Calculated properties

| Formula | Case | Method | Remark | Result |
|---|---|---|---|---|
| otherwise clean Si(001)-2×1, strained by −1.5% in its plane | reaction H* + H* → H2(g) (recombinative desorption) at the two atoms of one dimer (Si-H and Si-H), 2.29 nm² cell | RPBE//r²SCAN+rVV10 | not checked against measurements | reaction energy to the separated products 1.63 eV; reaction energy, final state = products on the surface before desorption 1.65 eV; energy cost of desorbing the gaseous product from the surface -0.02 eV |
| amorphous InGaZnO4 | O atom (neighbours Zn at 1.91 Å (which has 4 O), In at 2.09 Å (5 O), In at 2.18 Å (6 O), In at 2.27 Å (6 O)), pristine, quenched model 4 | HSE06 ΔSCF on r²SCAN geometries | not checked against measurements; a learned potential made the glass | O 1s XPS binding energy shift vs. the mean over O atoms in the defect-free film 0.20 eV |
| substrate-free Hf0.5Zr0.5O2 film with a thickness of 3 cation layers, cut parallel to the (011) plane of the polar Pca21 crystal | polar axis: c, ordering: alternate Hf and Zr planes, adsorbates: none, face labels: by as-cut polarization | r²SCAN+rVV10 | not checked against measurements; the film left that phase as it relaxed, and what it became depends on the search | average Bader charge per cation in cation layer 1 from the P+ surface 2.58 e; average Bader charge per cation in cation layer 2 from the P+ surface 2.63 e; average Bader charge per cation in cation layer 3 from the P+ surface 2.58 e |
| reaction Ru(CH3)Cp(CO)2(g) + 14 H2O(g) → Ru(s) + 8 CO2(g) + 18 H2(g) | - | CCSD(T) with measured sublimation enthalpies | - | enthalpy of reaction at 298 K 5.04 eV |